Computed values

We ran PBEsol on Mg substituting for Al at the Σ5 (310)[001] symmetric tilt grain boundary in RhAl with the CsCl structure (one solute atom per 0.84 nm²) (remark: not checked against measurements) and found that its E_seg at the most stable segregation site, relative to a substitutional site in bulk RhAl (negative if bound) is -0.08 eV.